We ran PET-OMat-S (machine-learned potential) on ScMn<sub>6</sub>Sn<sub>3</sub>Si<sub>3</sub> (#187) (biaxially strained by -1.2% in the (0001) plane) and found that its average volume per atom is 15.0 Å^3/atom.
When H<sub>4</sub>MnO<sub>2</sub>BrCl (#8) (uniaxial strain ε = +1.5% along [010]) is calculated with HSE06, the theoretical bandgap energy is 4.59 eV.